DFT results

2H delafossite CuGaO₂ / r2SCAN shifted to the HSE06 gap / calculated offset of the absorption onset above the band gap: 1.90 eV / direct-transition absorption onset at α = 10 × 10⁴ cm⁻¹: 4.52 eV / α at 589 nm (direct transitions only): 0.00 per μm / ideal solar conversion efficiency of a 0.5 micron thick PV cell without phonon-assisted absorption: 0.0 %